Task: estimate the GGA-PBEsol result for HfSn3O8 in C2/m.
Answer: lattice parameter a 9.569 Å, b 6.431 Å and lattice parameter c 4.784 Å